Simulation summary

r2SCAN, against HSE06's band edges gives an Al interstitial defect (Al_{i}) in orthorhombic InLa3O6 in Cmc21 a trap depth of the deepest defect level, relative to the nearest band edge of 1.31 eV. a hydrogen-like model (on r2SCAN+rVV10's band mass) gives Li substituting for Mg (LiMg) in orthorhombic AsMgPSn in I212121 (remark: a hydrogen-like estimate) a trap depth of the deepest defect level, relative to the nearest band edge of 0.04 eV and a depth of the impurity acceptor level above the top of the valence band of 0.04 eV. r2SCAN, against HSE06's band edges predicts that a Ni interstitial defect (Ni_{i}) in trigonal Bi2Mg4O9 in P-3c1 has a trap depth of the deepest defect level, relative to the nearest band edge of 0.96 eV. r2SCAN, against HSE06's band edges predicts that Li on Mg's site in Mg3BN3 in P4/mmm has a trap depth of the deepest defect level, relative to the nearest band edge of 0.55 eV and a depth of the impurity acceptor level above the top of the valence band of 0.55 eV. r2SCAN+rVV10, against HSE06's band edges gives Te substituting for I (TeI) in monoclinic Bi2Br3I6Rb3 in P21/c a trap depth of the deepest defect level, relative to the nearest band edge of 1.38 eV, a donor ionization energy ΔE_D from the conduction band edge of 2.08 eV and a depth of the impurity acceptor level above the top of the valence band of 1.38 eV. r2SCAN+rVV10, against HSE06's band edges gives interstitial H in GaAlSb2 in P-4m2 a trap depth of the deepest defect level, relative to the nearest band edge of 0.42 eV, a donor ionization energy ΔE_D from the conduction band edge of 0.68 eV, an acceptor ionisation energy (E_A − E_V) of 0.42 eV and a H⁺ interstitial formation energy at the valence band edge of 1.51 eV. r2SCAN, against HSE06's band edges predicts that Ti substituting for Mo (TiMo) in orthorhombic Cu2MoO4 in Fddd has a trap depth of the deepest defect level, relative to the nearest band edge of 1.14 eV. r2SCAN+rVV10, against HSE06's band edges gives Sb substituting for Te (SbTe) in tetragonal Ag2MgSiTe4 in I-42m a trap depth of the deepest defect level, relative to the nearest band edge of 0.69 eV, an acceptor ionisation energy (E_A − E_V) of 0.74 eV, a classical carrier capture barrier ΔE_b of 0.70 eV and an acceptor-related emission peak energy of 0.61 eV. r2SCAN+rVV10, against HSE06's band edges predicts that a H interstitial defect (H_{i}) in rhombohedral AsBi3Te6 in R3m has a trap depth of the deepest defect level, relative to the nearest band edge of 0.29 eV, a donor ionization energy ΔE_D from the conduction band edge of 0.29 eV, an acceptor ionisation energy (E_A − E_V) of 0.36 eV and a H⁺ interstitial formation energy at the valence band edge of 0.77 eV. r2SCAN, against HSE06's band edges predicts that Co substituting for B (CoB) in zinc blende boron phosphide in F-43m has a trap depth of the deepest defect level, relative to the nearest band edge of 0.82 eV. r2SCAN+rVV10, against HSE06's band edges predicts that interstitial H in Sb8Se3S9 in P-1 has a trap depth of the deepest defect level, relative to the nearest band edge of 0.52 eV, a donor ionization energy ΔE_D from the conduction band edge of 0.52 eV, an acceptor ionisation energy (E_A − E_V) of 1.16 eV and a H⁺ interstitial formation energy at the valence band edge of -0.03 eV. r2SCAN, against HSE06's band edges predicts that a Si interstitial defect (Si_{i}) in anosovite-type tantalum(V) nitride has a trap depth of the deepest defect level, relative to the nearest band edge of 0.10 eV.